r²SCAN+rVV10 predicts that an O vacancy near the interface of Al-doped HfO2/SiO2 on Si(001) (0.8 Å into the amorphous SiO2 from interface 2, the first interface of SiO2 with HfO2, total charge 0, reaction: Si-Si + a free H atom → Si• + H-Si, or a bridge of H) (remark: one path at one site in one model; may include a change elsewhere in the stack; not checked against measurements) has a transition-state energy with respect to the separated neutral site and free H atom of -0.07 eV and an E_FS relative to neutral site + free H atom of -0.98 eV.
LC-ωPBE gives a regular Si-O bond near the interface of monoclinic HfO2(001) on amorphous SiO2 (0.6 Å into the amorphous SiO2 from interface 1, total charge 0, reaction: Si-O + a free H atom → Si• + H-O) (remark: one path at one site in one model; the bonds that change differ from those named; the path may cross electronic states; not checked against measurements) a transition-state energy with respect to the separated neutral site and free H atom of 0.67 eV.